When hafnium replacing cadmium in sphalerite-type CdTe (charge +2, atom: Te with 1 Hf at 2.75 Å and 3 Cd at 2.98 to 2.99 Å, 2.8 Å from the defect) is calculated with PBEsol ΔSCF on r²SCAN geometries (remark: such values missed their lab check, which had only other elements), the Te 3d core-level shift relative to the perfect crystal is 0.72 eV.